Calculated properties

According to optB88-vdW//rev-vdW-DF2, transfer of one I atom from adsorbed cyclo[CH(SiI$_3$)CHCHCHCH] to the surface, giving cyclo[CH(SiI$_2$)CHCHCHCH]*, on the silicon-terminated (111) facet of NiSi$_2$ (remark: not checked against measurements) has a reaction energy at infinite separation of the adsorbed species of -1.00 eV.
At the LAK on r2SCAN geometries level, ZnO (P63mc) with Sb on 1.39% of the Zn sites (5.9×10²⁰ cm⁻³) (periodic array of neutral dopants, at the undoped r2SCAN lattice, site symmetry 3m, no spin-orbit coupling) (remark: not checked against measurements; another form is close in energy, and other methods may prefer it) shows a theoretical mean height above the valence band edge of the impurity band in the forbidden gap of 0.63 eV, a theoretical energy of the in-gap impurity band bottom with respect to the valence band edge of 0.47 eV, a theoretical energy above the VBM of the top of the impurity band in the bandgap of 0.66 eV, an in-gap impurity band filling of 100 %, a Sb site-projected character of the impurity band (IB) within the bandgap of 25 % and a contribution from the neighbours of Sb to the impurity band in the band gap of 51 %.
According to TASK on r2SCAN geometries, tellurium-doped silicon (Fd-3m) with a substitutional dopant concentration of 7.7×10²⁰ cm⁻³ (1.56 at.%) (non-SOC calculation, ordered array of neutral impurities, host at its undoped r2SCAN lattice constants) (remark: not checked against measurements) has a dopant-induced VB edge shift (host-core reference) of -0.094 eV, a band-unfolding weight of the VBM state of 98 %, a Te character of the VBM of 2.8 %, a ΔE$_C$ on doping (host-core aligned) of -0.221 eV, an unfolded spectral weight of the conduction band minimum of 74 % and a projection of the CBM state onto Te of 9.7 %.
According to rev-vdW-DF2, Rh_6 cluster on graphene (most stable configuration found, no reaction with the surface) (remark: the same calculation in r2SCAN+rVV10 missed its lab check) has a cluster binding energy per atom vs. separated adatoms on the surface (positive = bound) of 1.71 eV, a dissociation energy for loss of one atom as an isolated adatom of 2.38 eV, an energy per atom relative to the bulk metal of 2.51 eV, an E$_{bind}$ per atom, free-atom reference (positive = stable) of 3.60 eV, an energy to split into supported clusters of 4 and 2 atoms of 3.44 eV and an energy to split into supported clusters of 3 and 3 atoms of 4.07 eV.
At the DD-PBE0 on r2SCAN geometries level, an added Mo atom in a-In$_2$O$_3$ (E$_F$ = E$_g$/2 above the VBM) (remark: not checked against measurements; a learned potential made the glass; the cell was lower at charge +5, which isn't counted) shows a most stable charge state of 6 e.
According to r2SCAN+rVV10, the band of the rock of CH3 bonded to C (mixed with the C-C stretch of CH2 bonded to C and Si; wag of CH2 bonded to C and Si; the highest in wavenumber of 3 such; one mode per cell) at the reacting site after the step Si-H* + Si(nPr)Cl3 → Si-Si(nPr)Cl2* + HCl on 2×1-reconstructed (100) face of silicon with one hydrogen atom chemisorbed on every dimer atom (cell area 1.2 nm²) (remark: the product may have lower forms) has an ω$_{harm}$ of 1077 1/cm.
At the scalar-relativistic Hartree-Fock level, the isolated neutral Ne–Sn diatomic system (lowest-lying state found, central collision (b = 0), energy in the centre-of-mass frame) (remark: not checked against measurements) shows a distance of closest approach at 1000 eV of 0.4988 Å and a distance of closest approach at 3000 eV of 0.3287 Å.
At the ωB97X-D3(BJ) level, gaseous SiF3(OSiMe3)⁻ (doublet, anion of: trifluoro(trimethylsiloxy)silane) (remark: the ion is at best metastable) shows a highest F Hirshfeld spin population of 0.11 and a Hirshfeld spin population on the trimethylsiloxo ligand of 0.05.
According to RPBE on rescaled r2SCAN geometries, a freestanding 4.97-nm-thick (0001)-oriented thin film of hexagonal Os (P6$_3$/mmc, No. 194) (d = 23 ML, current parallel to [1$\bar{1}$00], T = 300 K) (remark: not checked against measurements) has a ballistic-limit G/W (chemical potential shift Δμ = -0.2 eV) of 74.7 G₀/nm, a ballistic-limit G/W (chemical potential shift Δμ = -0.1 eV) of 74.0 G₀/nm, a ballistic-limit G/W (chemical potential shift Δμ = +0.1 eV) of 76.2 G₀/nm and a ballistic-limit G/W (chemical potential shift Δμ = +0.2 eV) of 76.1 G₀/nm.
At the HSE06 on r2SCAN+rVV10 geometries level, monoclinic P21/c ZrO$_2$ with 6.25% Al substitution on the cation sublattice and, on the O sublattice, 1.56% charge-compensating plus 3.12% uncompensated vacancies (fully relaxed, single Zr$_{30}$Al$_2$O$_{61}$ SQS) (remark: not checked against measurements) shows a total energy difference with respect to the polar Pca2_1 polymorph of -24.8 meV per formula unit.
At the r2SCAN with semicore states level, an O atom (bonded to 2 In and 2 Ga at 1.90 to 2.26 Å) in amorphous InGaZnO$_4$ (pristine structure from quench run 8) (remark: such values missed their lab check; a learned potential made the glass) shows a nuclear quadrupole coupling constant C_Q of ¹⁷O of 2.44 MHz.
According to DFT-r2SCAN, interstitial O at the Σ3 (112)[1-10] symmetric tilt grain boundary in fluorite CoSi2 (most stable site, one solute atom per 1.04 nm²) has a minimum O-Si distance from the solute of 1.76 Å, a net Bader charge of the O solute of -1.76 e and a Voronoi volume of the O solute of 10.7 Å^3.
According to RPBE-D3//r2SCAN+rVV10, In(NMe2)3 adsorbed on hydroxylated bixbyite In2O3(111), with 3.4 bridging OH per nm² (adsorbed as the whole molecule, 0.56 per square nanometre) (remark: not checked against measurements; counts from the monomer, though the vapour can be largely dimers; at best metastable, as a reacted form is lower in r2SCAN+rVV10; a bond of the surface opens) has an adsorption energy, defined as E(adsorbate/surface) − E(surface) − E(free adsorbate) of -2.41 eV.
According to r2SCAN+rVV10, the reaction Ru(EtCp)(dmpd) → C14H19Ru* + H* (by C-H scission; Ru(EtCp)(dmpd) = (2,4-dimethylpentadienyl)(ethylcyclopentadienyl)ruthenium) on clean Cu(111) (0.88 nm² supercell) (remark: not checked against measurements) has an energy of the adsorbed products relative to the separated reactants of -1.04 eV.
At the r2SCAN on r2SCAN+rVV10 geometries level, a C atom (bonded to 2 H, C and Al, and to Hf of the surface) of intact adsorbed AlEt3 on bare m-HfO$_2$($\bar{1}$11) surface (at a coverage of 0.76/nm²) shows a net Bader charge of the carbon atom in the ground state of -0.70 e, a C Bader charge (core-hole state, incl. hole charge) of -1.33 e and a number of electrons gained by the adsorbate on core-hole formation from Bader analysis, which overestimates the charge transfer of 0.19.
According to PBEsol on HSE06 geometries, a W atom occupying a Si lattice site (W$_\text{Si}$) in 4H-SiC (4H polytype, charge 0, spin 1, on the quasi-cubic site of Si, about C3v symmetry, nucleus: C with 3 Si at 1.86 to 1.87 Å and 1 W at 2.02 Å, 2.02 Å from the atom with the most spin, mean of 3 alike) has an isotropic HFCC for ¹³C of -9.04 MHz, a dipolar ¹³C hyperfine coupling constant T (A∥ = a$_{iso}$ + 2T) of 0.68 MHz and a spin density integrated over the atom's Voronoi cell of 0.062 electrons.
At the r2SCAN with HSE06 band edges level, a Ru interstitial defect (Ru$_\text{i}$) in α-AlF$_3$ (best-case growth conditions for incorporation, μ_Ru = 0 eV with the elemental standard state as zero) (remark: a lower state may be missing; an unsure finite-size correction; not checked against measurements) shows a ΔE$_f$(q = +2) with the Fermi energy at the VBM of -3.63 eV, a ΔE$_f$(q = -3) with the Fermi energy at the VBM of 38.52 eV and a ΔE$_f$(q = -4) with the Fermi energy at the VBM of 48.68 eV.
According to rev-vdW-DF2//r2SCAN+rVV10, adsorption structure of HfCl$_4$ on bare, non-hydroxylated β-Si$_3$N$_4$(10$\bar{1}$0) (coverage 0.76 per nm², reacted: split into HfCl2 (on N and Si) and 2 × Cl (on Si), 2 Hf-Cl bonds opened) (remark: not checked against measurements; other products may be lower) has a ΔE$_{ads}$, reactive, from the gas phase (exothermic < 0) of -5.93 eV.
At the rev-vdW-DF2 level, the band of the O-C stretch of CH3 bonded to O (mixed with the Hf-O stretch of O bonded to C and Hf; the highest in wavenumber of 3 such; one mode per cell) at the reacting site after the step O-H* + Hf(OMe)4 → O-Hf(OMe)3* + MeOH on α-cristobalite SiO2(101) with 4.9 single silanols per nm² (1.6 nm² cell) (remark: the product may have lower forms) shows a mean length of the bonds involved in the stretch of 1.403 Å.
At the HSE06 on r2SCAN geometries level, an O atom (bonded to 2 In, 1 Ga and 1 Zn; 2.57 Å from the defect) at an O vacancy holding one H (charge +1; as H on metal; the missing O was bonded to 2 In, 1 Ga and 1 Zn; nearest metals In at 1.8 Å, Zn at 2.2 Å, Ga at 2.2 Å, In at 2.5 Å and Zn at 3.4 Å) in amorphous InGaZnO_x (In/Ga/Zn molar ratio 1/3/6) (remark: such values missed their lab check; a learned potential made the glass; includes a lasting rearrangement of the glass) shows a nuclear quadrupole coupling constant C_Q of ¹⁷O of -2.84 MHz.
At the DFT-PBEsol level, perovskite SrTiO3 with 1 Y for Ti and 1 F for O in 4 formula units (lowest arrangement found, stress-free, space group P1, pseudocubic axes a ≤ b ≤ c) (remark: the same calculation in PBEsol on the r2SCAN+rVV10 structure missed its lab check) shows an ε$_∞$ along a of 5.15, an optical dielectric constant along the b axis of 4.68 and a c-axis electronic dielectric constant of 4.88.
According to PBE0-D3(BJ)//ωB97X-D3(BJ), gaseous LaS (name: lanthanum monosulfide) (remark: not checked against measurements) has a first vertical ionization energy of 5.65 eV, an adiabatic ionization potential of 5.58 eV, a vertical electron affinity of 1.19 eV, an adiabatic electron affinity of 1.20 eV and a vertical detachment energy of the anion of 1.24 eV.
According to DFT-HSE06, a La atom occupying a Sc lattice site (La$_\text{Sc}$) in cubic Sc$_2$O$_3$ (Ia$\bar{3}$, No. 206) (substitutional site 8a, coordination number 6 with O ligands, mean bond length at the site 2.12 Å) has a maximum stable charge state, q$_{max}$ of 1 e and a lowest stable charge state q of 0.00 e.
At the PBEsol + Boltzmann transport with a constant mean free path level, LiYGa4 (P-6m2) (r2SCAN structure) (remark: the same calculation in r2SCAN missed its lab check; the mean Hall coefficient's sign depends on the scattering that is assumed) shows an ordinary Hall effect (OHE) coefficient in a weak a-axis magnetic field at 295 K (negative for electrons) of -27.9 ×10⁻¹⁰ m³/C, a low-field ordinary R$_H$ (295 K, H ∥ c) of 6.36 ×10⁻¹⁰ m³/C and a directional mean of the ordinary Hall coefficient for ω$_{cτ}$ ≪ 1 at 295 K (R$_H$ < 0 for electrons) of -16.5 ×10⁻¹⁰ m³/C.